Simulation summary

## Zr3N2O3 (space group No. 63)
DFT-PBEsol results
volume: 14 Å³ per atom